Calculated properties

formula; space group; case; method; cell length a [Å]; lattice parameter c [Å]; ⟨d⟩ from the doped site to its 6 NNs [Å]; ΔV/V (per-atom volumes) [%]
ZrSn2S4Se2; P3m1; Nb substituting for Zr, 1 in 4; PBE+D3(BJ); 3.679; 17.58; 2.563; -1.504